Computed values

Within rev-vdW-DF2, an ordered monolayer of the sulfonic acid C12H26O3S (R-SO3H → RSO3* + ½ H2, R = dodecyl) on bare W(110) (4.72 molecules per nm², 1 per cell) (remark: this kind of calculation missed its lab check; such tilts were far too large) is found to have a tilt angle of the tails relative to the surface normal of 34 °.
An ordered monolayer of the alcohol C18H38O (R-OH → RO* + ½ H2, R = octadecyl) on clean copper (111) surface (surface density 4.55 molecules per nm², 1 in each cell) was studied in rev-vdW-DF2 (remark: this kind of calculation missed its lab check; such tilts were far too large), where its tilt angle of the tails relative to the surface normal equals 38 °.
Within rev-vdW-DF2, an ordered monolayer of the carboxylic acid C12H24O2 (R-COOH → RCOO* + ½ H2, R = undecyl) on clean molybdenum (110) surface (surface density 3.58 molecules per nm², 1 in each cell) (remark: this kind of calculation missed its lab check; such tilts were far too large; a carboxylate has bent over, and binds through its carbon too) is found to have a tilt angle of the tails relative to the surface normal of 51 °.
Within rev-vdW-DF2, an ordered monolayer of the alkyne C14H26 (R-C≡CH → RCC* + ½ H2, R = dodecyl) on clean cobalt (0001) surface (surface density 4.76 molecules per nm², 1 in each cell) (remark: this kind of calculation missed its lab check; such tilts were far too large) is found to have a tilt angle of the tails relative to the surface normal of 34 °.